According to r2SCAN+rVV10//rev-vdW-DF2, HCHO* dissociation into CH2* + O* on the Rh(111) surface at an acac coverage of 1.9 nm⁻² (1.57 nm² cell, acac: acetylacetonate) (remark: the same calculation in rev-vdW-DF2 missed its lab check on clean surfaces' barriers; the slab's lower magnetic state isn't used) has a forward barrier Ea,fwd, referenced to the adsorbed reactant of 1.17 eV and a reverse barrier height, Eb,rev, from products at infinite separation on the surface of 1.44 eV.
According to rev-vdW-DF2, the reaction N2H4* → 2 NH2* on Ru(0001) precovered with 1.3 chd per nm² (1.59 nm² cell, chd: 1,3-cyclohexadiene) (remark: this method missed its lab check on clean surfaces' barriers; the search may have missed a lower arrangement of the layer) has a forward barrier Ea,fwd, referenced to the adsorbed reactant of 0.32 eV and a reverse barrier height, Eb,rev, from products at infinite separation on the surface of 2.10 eV.
According to r2SCAN+rVV10//rev-vdW-DF2, the reaction H2* → 2 H* on Si-terminated tetragonal WSi2(112) precovered with 7.2 F per nm² (1.24 nm² cell) (remark: the same calculation in rev-vdW-DF2 missed its lab check on clean surfaces' barriers; the surface itself rearranges; may include a further rebuilding of the surface) has a forward barrier Ea,fwd, referenced to the adsorbed reactant of 0.93 eV, a reverse barrier height, Eb,rev, from products at infinite separation on the surface of 1.61 eV, an energy of the activated complex relative to the reactant in the gas phase of 0.84 eV and a ΔΔE_TS (covered − clean, each vs. gas phase) of 0.29 eV.
According to rev-vdW-DF2, the reaction Ru(chd)(CO)* → Ru(chd)* + CO* on Ru/Si-terminated CsCl-type RuSi(110) precovered with 14.4 Si per nm² (0.97 nm² cell, chd: 1,3-cyclohexadiene) (remark: this method missed its lab check on clean surfaces' barriers; the surface itself rearranges; the saddle has no imaginary mode on a rigid slab) has a forward barrier Ea,fwd, referenced to the adsorbed reactant of 1.20 eV.
At the rev-vdW-DF2 level, the reaction H2* → 2 H* on Si-terminated IrSi(011) (axes b < a < c) precovered with 8.9 Cl per nm² (1.57 nm² cell) (remark: this method missed its lab check on clean surfaces' barriers) shows a forward barrier Ea,fwd, referenced to the adsorbed reactant of 0.06 eV, a reverse barrier height, Eb,rev, from products at infinite separation on the surface of 1.08 eV and an energy of the activated complex relative to the reactant in the gas phase of -0.06 eV.
According to RPBE//rev-vdW-DF2, the reaction Al(CH3CH(CH2)CH3)2(Cp)* → Al(CH3CH(CH2)CH3)2* + (Cp)* on Al/Cu-terminated θ-CuAl2(101) (remark: only an estimate, as no saddle converged; the reactant is unbound in this method, so this means little) has a forward barrier Ea,fwd, referenced to the adsorbed reactant of 0.37 eV.
According to RPBE//rev-vdW-DF2, the reaction Al(N(CH3)2)2(CH3)* → Al(N(CH3)2)(CH3)* + N(CH3)2* on Al-terminated D023-ZrAl3(110) has a forward barrier Ea,fwd, referenced to the adsorbed reactant of 0.55 eV and an energy of the activated complex relative to the reactant in the gas phase of -0.76 eV.
At the r2SCAN+rVV10//rev-vdW-DF2 level, N2H4(ads) → NH2NH(ads) + H(ads) on Ir(111) at a CO precoverage of 7.8 nm⁻² (1.03 nm² cell) (remark: the same calculation in rev-vdW-DF2 missed its lab check on clean surfaces' barriers; the layer rearranges into a higher form than its reference, and a lower one may exist) shows a forward barrier Ea,fwd, referenced to the adsorbed reactant of 0.86 eV, a reverse barrier height, Eb,rev, from products at infinite separation on the surface of 1.00 eV and a ΔΔE_TS (covered − clean, each vs. gas phase) of 0.37 eV.
According to r2SCAN+rVV10//rev-vdW-DF2, ring ligand loss from adsorbed Ni(cyclo[CCHCHCHCH]) to give Ni* and cyclo[CCHCHCHCH]* on the Al termination of NiAl(100) (remark: the same calculation in rev-vdW-DF2 missed its lab check; the saddle has no imaginary mode on a rigid slab) has a forward barrier Ea,fwd, referenced to the adsorbed reactant of 0.61 eV.
At the RPBE//rev-vdW-DF2 level, the elementary step CH3Br* + * → CH3* + Br* on W(110) shows a forward barrier Ea,fwd, referenced to the adsorbed reactant of 0.33 eV and an energy of the activated complex relative to the reactant in the gas phase of 0.16 eV.
According to optB88-vdW//rev-vdW-DF2, the reaction Al(N(CH3)2)(Cp)* → Al(Cp)* + N(CH3)2* on Al-terminated Ni2Al3(10-11) (remark: the same calculation in rev-vdW-DF2 missed its lab check) has a forward barrier Ea,fwd, referenced to the adsorbed reactant of 0.75 eV.
According to r2SCAN+rVV10//rev-vdW-DF2, the reaction RuCp2* → Ru(cyclo[CCHCHCHCH])(Cp)* + H* on Al-terminated RuAl(100) precovered with 2.5 (Cp) per nm² (1.61 nm² cell) (remark: the same calculation in rev-vdW-DF2 missed its lab check on clean surfaces' barriers; the saddle has no imaginary mode on a rigid slab; the barrier may be too low, as DFT didn't follow the whole path; DFT didn't follow the whole path) has a forward barrier Ea,fwd, referenced to the adsorbed reactant of 1.73 eV and an energy of the activated complex relative to the reactant in the gas phase of 1.02 eV.
According to RPBE//rev-vdW-DF2, the reaction cyclo[C(CH3)N(CH3)SiH2N(CH3)]* → SiH2N(C(CH3)(NCH3))(CH3)* on Ni/Si-terminated NiSi(010) (axes b < a < c) has a forward barrier Ea,fwd, referenced to the adsorbed reactant of 0.44 eV.
At the rev-vdW-DF2 level, the splitting of surface-bound H2O into surface-bound OH and one H adatom on Mo(321) with C6H5C2H5 preadsorbed at an areal density of 1.2 nm⁻² (1.67 nm² cell, PhEt: ethylbenzene) (remark: this method missed its lab check on clean surfaces' barriers) shows a forward barrier Ea,fwd, referenced to the adsorbed reactant of 0.43 eV and a reverse barrier height, Eb,rev, from products at infinite separation on the surface of 2.17 eV.
At the rev-vdW-DF2 level, the reaction Hf(N(CH3)2)4(NH2)* → Hf(HN(CH3)2)(N(CH3)2)3(NH)* on Hf/N-terminated HfN(100) (remark: this method missed its lab check) shows a forward barrier Ea,fwd, referenced to the adsorbed reactant of 1.13 eV.
According to RPBE//rev-vdW-DF2, the dissociation step *CHNC → *CH + *CN on the (111) facet of Pt has a forward barrier Ea,fwd, referenced to the adsorbed reactant of 1.09 eV.